First-principles data

Compound & Symmetry & System & Functional & Remark & Result \\
\hline
B4N3P & R-3m & - & GFN1-xTB (tight binding) & - & average volume per atom 10.9 Å^3/atom \\
Sn2Ge3Si3 & P3m1 & at 8 gigapascals & LDA & without LO-TO splitting & highest optical phonon frequency at Γ 460 cm⁻¹ \\
wurtzite InP & P6_3mc & uniaxial strain ∥ [0001]: +3.6%, transverse dimensions constant & GGA-PBEsol & - & ⟨dNN⟩ 2.566 angstrom; smallest first-neighbour distance of phosphorus 2.566 angstrom; longest P–X distance (X = first-shell neighbor) 2.609 angstrom \\
C15 Rh2Y & - & -1.5% (001) biaxial strain & rev-vdW-DF2 & doubtful: the k-mesh, or the interpolation on it, may be too coarse & D(E) averaged from about 0.2 eV below to about 0.2 eV above EF 0.542 states/eV per atom \\